DFT results

thermal atomic layer deposition of iridium on the Ir(111) surface from Ir(Me-amd)(CO)2 and H2O, doses: 10 Pa for 2 s then 100 Pa for 10 s, with 5 s purges, Me-amd: N,N'-dimethylacetamidinate
functional: a mean-field microkinetic model on rev-vdW-DF2 (worse than guessing on published processes)
remark: this model missed its lab check; the model has no sink for the precursor's carbon, so any that stays limits growth; no growth of Ir, with solid C favoured; that may be false, as this functional puts deposition too far uphill
net growth per cycle (GPC) of Ir at 100 °C: 0.039 atoms/nm²